* Nb2TaMo5W (Cm): HISS (remark: doubtful: it includes the strain energy of another functional's geometry) E_mix (ref. Nb₂TaW₆ and Nb₂TaMo₆, both C2/m) -8.025 meV/atom